DFT results

(010)-oriented monoclinic Ca2PdAu surface in P21/m, 6.7 Å thick film; r2SCAN+SOC; density of states N(E) averaged over approximately EF ± 0.2 eV: 0.553 states/eV per atom
(001)-oriented monoclinic Pt3Cu4 surface in C2/m, 12.2 Å thick film; r2SCAN+SOC; density of states N(E) averaged over approximately EF ± 0.2 eV: 0.585 states/eV per atom
In2SSe2 in C2/m, sheet, 1 layer; r2SCAN+D3(BJ); cleavage energy: 0.27 J/m^2
2H-TaSe2 in P63/mmc, N incorporated on the Se sublattice (N(Se)), 1-in-16 replacement; r2SCAN+D3(BJ) (remark: doubtful: the cells may differ in a second way, such as a distortion that only some of them made, so their differences needn't come from the stated change); energy of substitution: 0.70 eV
(010)-oriented monoclinic Ag2AlTe3 surface in Cc, 19.9 Å thick film; DFT-r2SCAN; density of states N(E) averaged over approximately EF ± 0.2 eV: 0.600 states/eV per atom
orthorhombic TaRuSi in Pnma, neutral Ta vacancy (V(Ta)), 24-atom supercell, referenced to the pure elements; DFT-r2SCAN; formation energy E_f: 3.48 eV
tetragonal La7BiSb2N2 in I4/mmm, F incorporated on the N sublattice (F(N)), 25% F doping; DFT-HSE06; density of states N(E) averaged over approximately EF ± 0.4 eV: 0.676 states/eV per atom
tetragonal ScPdAuAg in I-4m2, neutral Sc-on-Au antisite (Sc(Au)), 32-atom supercell, referenced to the pure elements; BEEF-vdW (remark: doubtful: it includes the strain energy of another functional's geometry); formation energy E_f: 0.82 eV
hexagonal Mg4IrRhGe2 in P-6m2; DFT-r2SCAN (remark: doubtful); density of states N(E) averaged over approximately EF ± 0.4 eV: 0.257 states/eV per atom
(010)-oriented monoclinic KO3I surface in P21/m, 9.6 Å thick film; DFT-PBEsol; calculated minimum direct energy gap: 3.439 eV; vs experiment: bulk KO3I (P1): optical gap = 4.02 eV (single crystal, 298 K, optical absorption edge)
rhombohedral Mg4AuZn3 in R-3m; DFT-PBEsol (remark: without LO-TO splitting); ω_max(Γ): 249 1/cm
rhombohedral Na2TcI6 in R-3, free-standing 2D crystal, 3-layer; vdW-DF3-opt1; E_vac − EF: 5.89 eV
(110)-oriented monoclinic Zr6C5 surface in C2/m, 14.2 Å thick film; DFT-HSE06; density of states N(E) averaged over approximately EF ± 0.2 eV: 0.318 states/eV per atom
(010)-oriented triclinic Mg2Ta2O7 surface in P-1, 5.1 Å thick film; DFT-r2SCAN; E_vac − E_CBM: 2.60 eV
cubic Lu4Rh7Ge6 in Im-3m, neutral Rh self-interstitial (Rh(i)), 34-atom supercell, referenced to the pure elements; r2SCAN+SOC (remark: doubtful: it includes the strain energy of another functional's geometry); formation energy E_f: 2.57 eV
(110)-oriented orthorhombic HgGeSe surface in Pmn21, 13.3 Å thick film; DFT-r2SCAN; ionisation energy: 4.77 eV
(11-20)-oriented hexagonal SrPt2Si surface in P6222, 4.1 Å thick film; r2SCAN+SOC (remark: doubtful: it includes the strain energy of another functional's geometry); surface formation energy: 1.26 J/m^2
Cs2PuO2Br4 in C2/m; HSE12s; calculated E_gap: 2.44 eV
BiSbS2I2 in Pmn21; PET-OMat-S+D3(BJ) (machine-learned potential) (remark: without LO-TO splitting); ω_max(Γ): 310 1/cm
Sr2AuBi, slab model of the (110) surface, ≈8 Å thick, Bi → Sb substitution at the outermost Bi sites; DFT-PBEsol; mean distance to the closest neighbouring atom: 3.281 Å; thickness t measured between outermost atomic centres: 5.646 Å; distance from a substituted site to the nearest host atom in the film: 3.370 Å
tetragonal AgCuAsO4 in I-4, neutral Ag-on-Cu antisite (Ag(Cu)), 28-atom supercell, referenced to the pure elements; DFT-HSE06 (remark: doubtful: it includes the strain energy of another functional's geometry); formation energy E_f: 2.08 eV
(101)-oriented tetragonal Y2ScGe2 surface in P4/mbm, 9.1 Å thick film; DFT-HSE06; E_vac − EF: 3.29 eV
V6MoRu in P4/mmm, Ta substituting for V (site 1 of 3), 1 in 24; DFT-r2SCAN; energy of substitution: 0.41 eV
YSc2Rh3 in P4/mmm, Au substituting for Rh (13-fold site), 1 in 12; rMS-RPBEl; density of states N(E) averaged over approximately EF ± 0.4 eV: 0.468 states/eV per atom
orthorhombic Pb2Sb2O4ICl in Amm2; DFT-PBEsol; mean atomic volume: 20.1 Å^3/atom
Mg3V2O8 in Cmce, As substituting for O (site 1 of 3), 1 in 16; DFT-r2SCAN; a-axis lattice constant: 6.438 Å; b: 11.71 Å; unit cell dimension c: 8.344 Å; mean nearest-neighbor distance dNN of the dopant site: 2.275 Å; volumetric strain based on volume per atom: 9.825 %
trigonal Mn2RuC6N6 in P-31m, neutral N vacancy (V(N)), 30-atom supercell, referenced to the pure elements; r2SCAN+rVV10 (remark: doubtful: it includes the strain energy of another functional's geometry); formation energy E_f: 4.64 eV
(100)-oriented tetragonal Cu2MnSiS4 surface in I-42m, 10.6 Å thick film; DFT-PBEsol; mean distance to the closest neighbouring atom: 2.167 Å; distance between the top and bottom atomic planes of the slab: 10.74 Å; minimum nearest-neighbour distance: 2.059 Å
AuCu2In4, slab model of the (100) surface, around 11 Å in thickness, indices relative to the ordered structure's axes; DFT-PBEsol; a-axis lattice constant: 4.294 Å; b: 9.226 Å; mean distance to the closest neighbouring atom: 2.632 Å; thickness t measured between outermost atomic centres: 9.977 Å
(100)-oriented tetragonal DyNi2Ge2 surface in I4/mmm, 4.0 Å thick film; DFT-PBEsol; density of states N(E) averaged over approximately EF ± 0.2 eV: 2.018 states/eV per atom; near-EF spin polarization: -63.94 %; largest local magnetic moment (spin contribution): 4.585 μB
HfTi3C2N2 in P4mm, (110) surface, 6.5 Å film; DFT-r2SCAN; surface formation energy: 1.48 J/m^2
tetragonal YCrPt6 in P4/mmm, Pd incorporated on the Pt sublattice (Pd(Pt)) (next to 8 Pt and 4 Y), 1-in-24 replacement; DFT-HSE06; density of states N(E) averaged over approximately EF ± 0.4 eV: 0.522 states/eV per atom; near-EF spin polarization: 23.23 %; total spin moment ms of the cell: 9.087 μB; largest local magnetic moment (spin contribution): 3.479 μB